Relaxed structures from a DFT study of these cases:
- tricarbonyl(trimethylenemethane)ruthenium adsorbed on a full inhibitor layer of (dimethylamino)trimethylsilane (bound by SiMe3(NMe2) → SiC5H14N* + ½ H2; 2.0 per nm²) on bare Rh(111)
- the reaction Ru(tmm)(CO)3 → C7H5O3Ru* + H* (by C-H scission; Ru(tmm)(CO)3 = tricarbonyl(trimethylenemethane)ruthenium) at a full inhibitor layer of (dimethylamino)trimethylsilane (bound by SiMe3(NMe2) → SiC5H14N* + ½ H2; 2.0 per nm²) on bare Rh(111)
- tricarbonyl(trimethylenemethane)ruthenium adsorbed on a full inhibitor layer of (dimethylamino)trimethylsilane (bound by SiMe3(NMe2) → SiC5H14N* + ½ H2; 2.0 per nm²), less one molecule per cell, on bare Rh(111)
- the reaction Ru(tmm)(CO)3 → C7H5O3Ru* + H* (by C-H scission; Ru(tmm)(CO)3 = tricarbonyl(trimethylenemethane)ruthenium) at a full inhibitor layer of (dimethylamino)trimethylsilane (bound by SiMe3(NMe2) → SiC5H14N* + ½ H2; 2.0 per nm²), less one molecule per cell, on bare Rh(111)

They can include metastable forms and reference structures, such as a clean host or a free molecule. Learned potentials proposed many of the starting structures, and made any amorphous part.

A slab (C12H20NO3Rh64RuSi, net moment 5.5 μB), relaxed in r2SCAN+rVV10 with the first 32 atoms held:
102
Lattice="10.7142 0 0 -5.3571 9.2788 0 0 0 25" pbc="T T F"
Rh 0 1.546 6
Rh 2.679 1.546 6
Rh 5.357 1.546 6
Rh 8.036 1.546 6
Rh -1.339 3.866 6
Rh 1.339 3.866 6
Rh 4.018 3.866 6
Rh 6.696 3.866 6
Rh -2.679 6.186 6
Rh 0 6.186 6
Rh 2.679 6.186 6
Rh 5.357 6.186 6
Rh -4.018 8.506 6
Rh -1.339 8.506 6
Rh 1.339 8.506 6
Rh 4.018 8.506 6
Rh 1.339 0.773 8.187
Rh 4.018 0.773 8.187
Rh 6.696 0.773 8.187
Rh 9.375 0.773 8.187
Rh 0 3.093 8.187
Rh 2.679 3.093 8.187
Rh 5.357 3.093 8.187
Rh 8.036 3.093 8.187
Rh -1.339 5.413 8.187
Rh 1.339 5.413 8.187
Rh 4.018 5.413 8.187
Rh 6.696 5.413 8.187
Rh -2.679 7.732 8.187
Rh 0 7.732 8.187
Rh 2.679 7.732 8.187
Rh 5.357 7.732 8.187
Rh 2.683 0.001 10.347
Rh 1.331 2.32 10.332
Rh 6.68 2.304 10.35
Rh 2.678 4.64 10.338
Rh 5.352 4.648 10.33
Rh -4.024 6.972 10.331
Rh 1.338 6.967 10.332
Rh 4.007 6.972 10.346
Rh 10.7 0.009 10.352
Rh 4.003 2.309 10.368
Rh 9.362 2.322 10.351
Rh -2.67 4.632 10.362
Rh -0.018 4.649 10.353
Rh -1.337 6.981 10.35
Rh -0.001 9.273 10.382
Rh 2.662 9.276 10.363
Rh 0.001 1.557 12.539
Rh 2.627 1.59 12.523
Rh 8.038 1.571 12.474
Rh 1.323 3.902 12.459
Rh 4.005 3.892 12.506
Rh 6.704 3.889 12.47
Rh -2.702 6.173 12.474
Rh -0.036 6.175 12.469
Rh 5.384 6.2 12.507
Rh -4.056 8.477 12.463
Rh 5.344 1.604 12.602
Rh 2.656 6.19 12.584
Rh 4.008 8.548 12.573
Rh -1.33 3.857 12.676
Rh -1.4 8.484 12.666
Rh 1.347 8.51 12.683
H 4.02 5.481 13.502
C 1.755 7.044 14.132
C 0.934 1.498 14.396
H 2.036 1.738 14.473
C 4.967 2.037 14.476
H 0.92 6.538 14.639
C -1.781 8.432 14.574
C 3.737 8.479 14.628
H 0.827 0.496 14.825
H 8.216 1.861 14.841
Ru 5.325 0.129 14.902
H 7.283 3.376 14.906
N -1.338 3.647 14.881
H 1.93 4.568 14.923
H 4.414 7.654 14.891
C 2.346 8.09 14.902
O 4.661 3.027 15.068
H 9.396 0.104 15.153
H -2.462 5.414 15.161
H -0.713 5.653 15.193
C 8.181 2.869 15.272
O -2.642 8.013 15.276
Si 0.202 2.83 15.496
C -1.514 4.984 15.497
C 1.505 4.114 15.824
C 1.609 8.61 16.04
H 2.332 3.593 16.317
H 8.103 2.783 16.363
H 1.167 4.911 16.49
C 4.629 0.536 16.574
H -1.532 4.912 16.593
H 7.495 0.06 16.651
H 1.148 7.833 16.653
H 9.805 1.205 17.073
C -0.228 2.054 17.146
O 4.161 0.815 17.588
H 0.706 1.683 17.578
H -0.653 2.773 17.851
